Within r²SCAN, lithium-doped SnS with a dopant concentration of 10^19 cm⁻³, annealed at 275 °C after growth at 400 °C, an anion share of 1 and a hydrogen partial pressure of 10^−2.5 bar (remark: hydrogen from H2 or its compound with the anion, whichever gives it the lower chemical potential; an upper limit) is found to have a log10 of the compensating charge per cm³ of 12.

Si: silicon with 2 Si added, structure 58fc91 was studied in PBEsol, where its energy from the start equals -0.69 eV.

Within r²SCAN, the (0 0 1) BaPr3Ni4 surface (space group P2/c) (NSP calculation) is found to have a surface energy of 0.85 J/m².

CsBa4Pt4Au (space group Cmc21) (NSP calculation) was studied in GGA-PBE, where its formation energy equals -0.65 eV per atom.

The (001) surface of Ruddlesden-Popper Sr2HfO4 (space group I4/mmm) was studied in r²SCAN, where its ionization energy equals 4.52 eV.

Zn2ZrGe4O12 (space group P4/nbm) was studied in r²SCAN, where its magnetic moment equals 0.00 μB per atom.

Within r²SCAN, CsTh3As4 (space group R-3m) is found to have a theoretical band gap of 0.00 eV.

Within PET-OMATPES, in a cluster expansion on structures that the potential relaxed and DFT didn't, Heusler Co2ZrSn (pair: Sn Zr) (remark: or higher) is found to have a disordering temperature by a learned potential's cluster expansion of 4000 K and a temperature of full disorder by a learned potential's cluster expansion of 4000 K.

Ta2NbPb (space group P4/nmm) was studied in r²SCAN+rVV10, where its volume equals 20.8 Å³ per atom.

Within r²SCAN+rVV10, the (11-20) RbBeAs surface (space group P63/mmc) is found to have a surface energy of 0.55 J/m².

GaSe:Cd ([Cd] = 10^17.23 cm⁻³, growth temperature 700 °C, anion share 1) was studied in r²SCAN, where its log10 of the holes per cm³ equals 16.91, its acceptor level equals 0.124 eV, its log10 of the compensating charge per cm³ equals 12.52 and its supersaturation equals -0.0129 eV.

Within r²SCAN, Na2CaP4O12 (space group P4/nbm) is found to have a magnetic moment of 0.00 μB per atom.